Computed values

At the r²SCAN level, K$_{3}$PrPm$_{2}$O$_{6}$ in C2/m shows a mean Bader charge on potassium atoms of 0.81 e, a mean Bader charge on praseodymium atoms of 2.11 e, a mean Bader charge on promethium atoms of 2.10 e and a mean Bader charge on oxygen atoms of -1.46 e.

According to r²SCAN, PrPt$_{2}$B$_{2}$C in I4/mmm has an atomic volume of 13 Å³ per atom.

At the r²SCAN+rVV10 level, Rb$_{2}$HgSe$_{2}$ in Ibam shows a density of states effective mass for electrons of 0.28 m₀, an effective conduction band density of states (300 K) of 3.7e+18 cm⁻³, an energy offset of the second conduction band from the first of 0.83 eV, a hole effective mass of 2.3 m₀, an effective hole mass for density of states calculations of 3.5 m₀ and a valence-band effective DOS at 300 K of 1.7e+20 cm⁻³.

At the r²SCAN level, BaPtIn$_{2}$ in Cmcm shows an absorption cross section per unit volume of a small sphere in water from 400 to 700 nm of 20 μm²/μm³ and an absorption cross section per unit volume of a small sphere in water from 700 to 1350 nm of 6.5 μm²/μm³.

At the r²SCAN level, Sc3Rh2Zn in P4/mmm shows an absorption cross section per unit volume of a small sphere in water from 400 to 700 nm of 22 μm²/μm³ and an absorption cross section per unit volume of a small sphere in water from 700 to 1350 nm of 6.5 μm²/μm³.

According to r²SCAN, VAu$_{3}$ in P4/nmm has a calculated energy band gap of 0.0 eV.

At the r²SCAN shifted to the HSE06 gap level, NaLiPu$_{2}$S$_{4}$ in Cmcm shows a refractive index at 589 nm for light polarized along a of 3.26, a n$_{b}$(589 nm) of 2.55 and a refractive index along the c axis at 589 nm of 2.50.

At the HSE level, triclinic CaSi$_{2}$O$_{5}$ shows a calculated minimum vertical gap between the valence and conduction bands of 7.18 eV and a calculated SOC-corrected band gap of 6.94 eV.

According to r²SCAN, CeGdCu$_{2}$O$_{2}$S$_{2}$ in P4mm has a Gd–O nearest-neighbor distance of 2.26 Å, a Ce–O nearest-neighbor distance of 2.33 Å and a Cu–S nearest-neighbor distance of 2.39 Å.

At the r²SCAN level, La$_{2}$PdAgAs$_{2}$O$_{2}$ in P$\bar{4}$m2 shows an electronic density of states at the Fermi level N(E$_{F}$) of 0.48 per eV per atom.

At the r²SCAN level, Sr$_{2}$RuH$_{6}$ in Fm$\bar{3}$m shows a mean Bader charge on strontium atoms of 1.51 e, a mean Bader charge on ruthenium atoms of 0.05 e and a mean Bader charge on hydrogen atoms of -0.51 e.

According to r²SCAN, ScNiP$_{2}$ in P4/nmm has a magnitude of the Ni quadrupole coupling constant of 13.5 MHz and a highest pure quadrupole resonance frequency of nickel of 6.73 MHz.

According to r²SCAN+rVV10, BaSnSiSe$_{4}$ in P2$_{1}$/m has a mean Bader charge on barium atoms of 1.48 e, a mean Bader charge on tin atoms of 1.01 e, a mean Bader charge on silicon atoms of 2.28 e and a mean Bader charge on selenium atoms of -1.19 e.

At the HSE level, PaUO5 in C2/c shows a calculated minimum vertical gap between the valence and conduction bands of 3.55 eV.

According to r²SCAN, SrPd$_{9}$Sb$_{2}$ in I4$_{1}$/amd has a DOS at E$_{F}$ with SOC of 0.42 per eV per atom.

According to HSE, C$_{13}$H$_{10}$Br$_{2}$N$_{2}$O in P2$_{1}$2$_{1}$2 has a calculated minimum vertical gap between the valence and conduction bands of 4.68 eV and a calculated SOC-corrected band gap of 4.52 eV.